At the EV93 level, Li3TbBi2 (P-3m1) shows a net spin moment of 0.97 μ_B/atom.
According to DFT (LDA), In at the Sn position (site 3 of 3) in trigonal TiSn3S6Se2 (P3m1, #156) (1/12 substitution) (remark: doubtful: the moment doesn't fit the electron count, so bands are partly filled on this k-mesh) has a calculated ε(lowest unoccupied) − ε(highest occupied) of 0.000 eV and a calculated largest spacing between adjacent energy levels near the Fermi level of 0.203 eV.
According to DFT-PBEsol, monoclinic La6Rh10Pt2Ga3As9 (C2, #5) (near configuration) has a density of states within about 0.4 eV of the Fermi energy of 0.609 states/eV per atom.
According to hybrid DFT (HSE06), a neutral Ru vacancy (4-fold site) in tetragonal Nb3Ru5B2 (P4/mbm, #127) (40-atom simulation cell, with respect to the elemental phases) (remark: doubtful: it includes the strain energy of another functional's geometry) has a formation energy E_f of 3.64 eV.
At the MACE-MPA-0 (machine-learned potential) level, a neutral Te interstitial in trigonal Pt5Se9Te (P3m1, #156) (45-atom simulation cell, with respect to the elemental phases) (remark: doubtful: it includes the strain energy of another functional's geometry) shows a formation energy E_f of 2.70 eV.
According to DFT-PBEsol, monoclinic WMo10 (C2/m, #12) has a compression modulus of 284 GPa.
At the DFT (r2SCAN) level, monoclinic Cs2BaZn2S4 (C2/m, #12) shows a calculated energy band gap of 2.61 eV.
At the DFT-PBEsol level, monoclinic Rb4NiO4 (C2/m, #12) shows a lowest optical-branch frequency at the BZ center (negative for an imaginary mode) of 70.43 1/cm.
According to hybrid DFT (HSE06), Pt at the Be position in B3 beryllium selenide (1/27 substitution) has a calculated largest spacing between adjacent energy levels near the Fermi level of 1.516 eV, a total spin magnetic moment of the cell of 2 μ_B and a highest spin magnetic moment among all atomic sites of 0.860 μ_B. In experiments on undoped BeSe (F-43m), the band gap is 4.2 eV.
According to MVS, a neutral Ge vacancy in Na2MnGeO4 (Pc) (32-atom cell) has a total spin magnetic moment of the cell of 16 μ_B and a highest spin magnetic moment among all atomic sites of 3.694 μ_B.
At the PBEsol+DMFT level, tetragonal Mn6Pt2PdNi (P4mm, #99) shows a long-time d-shell moment in the paramagnet (maximum over sites) of 3.839 μ_B and a maximum instantaneous local moment of a d shell of 3.948 μ_B.
According to SOGGA, a (110) film of Co3Pt2Al (about 8 Å thick ({110} on the underlying tetragonal axes), with Ti for the outermost Al) has a density of states within about 0.2 eV of the Fermi energy of 1.284 states/eV per atom, a spin polarization near the Fermi level of -53.50 % and a highest spin magnetic moment among all atomic sites of 2.020 μ_B.
According to hybrid DFT (HSE06), tetragonal Co4IrPtPd2Si4 (I-42m, #121) (remark: doubtful: it includes the strain energy of another functional's geometry) has a ΔH_mix relative to Co2PtPdSi2 (P-4m2) and Co2IrPdSi2 (P-4m2) of -2.650 meV atom⁻¹.
According to SCAN+rVV10, P at the N position in rhombohedral calcium subnitride (R-3m, #166) (1/16 substitution) has a density of states within about 0.4 eV of the Fermi energy of 0.289 states/eV per atom.
According to r2SCAN+D3(BJ), a sheet of stibnite Sb2S3 (Pnma) (1 layer) has an EA of 4.05 eV.
According to hybrid DFT (HSE06), rhombohedral NiSnF6 (R-3, #148) has a calculated largest spacing between adjacent energy levels near the Fermi level of 5.362 eV, a calculated ε(lowest unoccupied) − ε(highest occupied) of 5.362 eV and a highest spin magnetic moment among all atomic sites of 1.818 μ_B.
At the DFT (r2SCAN) level, rhombohedral magnesium zirconium trioxide (R-3, #148) shows a ΔEf of -3.37 eV atom⁻¹.
At the DFT (r2SCAN) level, the (110) surface of WO2 (Fm-3m) (13.8 Å film) shows a density of states within about 0.2 eV of the Fermi energy of 0.661 states/eV per atom.
According to r2SCAN+SOC, a neutral P interstitial in In2BPAs2 (Imm2) (30-atom cell, from the pure elements) (remark: doubtful: it includes the strain energy of another functional's geometry) has a formation energy E_f of -1.06 eV.
At the hybrid DFT (HSE06) level, the rhombohedral NiAl6 (10-11) surface (R-3, #148) (13.8 Å thick film) shows a density of states within about 0.2 eV of the Fermi energy of 0.299 states/eV per atom.
At the TM level, a neutral P vacancy (site 1 of 3) in rhombohedral Ga8P5Sb3 (R3, #146) (32-atom simulation cell, with respect to the elemental phases) (remark: doubtful: it includes the strain energy of another functional's geometry) shows a formation energy E_f of 1.50 eV.
According to DFT-PBEsol, triclinic Hf4Pt4ZnCd3 (P-1, #2) has a ΔEf of -0.73 eV atom⁻¹.
According to PET-OMat-S (machine-learned potential), Nb at the vanadium position in cubic V2WFe (Fm-3m, #225) (1/16 substitution) has a ΔE_sub of 0.54 eV.
At the r2SCAN+rVV10 level, As at the S position (next to 3 Cr and 1 In) in A-site-ordered spinel CuInCr4S8 (1/16 substitution) shows a total spin magnetic moment of the cell of 23 μ_B and a highest spin magnetic moment among all atomic sites of 2.920 μ_B.